DFT results

triclinic NbTa2Ti4 (P-1)
functional: r2SCAN
computed energy gap: 0.00 eV

orthorhombic NbPdRu (Cmcm)
functional: r2SCAN
plasma frequency ω_p: 4.41 eV
RMS Fermi velocity: 3.99 ×10⁵ m/s
ρ·λ: 11.4 ×10⁻¹⁶ Ω m²
min. plasma freq.: 2.62 eV
highest plasma frequency ω_p in any direction: 5.23 eV
resistivity scaling figure of merit ρλ for the best axis: 8.56 ×10⁻¹⁶ Ω m²

monoclinic C20H28MnNa2O26 (C2/m)
functional: r2SCAN+U+rVV10
site-projected magnetic moment of Mn: 4.26 μ_B

Ca2NiIn8 (P4/mmm)
functional: r2SCAN
EFG V_zz (Ca): 0.37 ×10²¹ V/m²
EFG asymmetry (Ca): 0.00
unsigned quadrupole coupling constant (QCC) of Ca: 0.360 MHz
highest-frequency Ca NQR line: 0.077 MHz
EFG V_zz (Ni): -1.09 ×10²¹ V/m²
EFG asymmetry (Ni): 0.00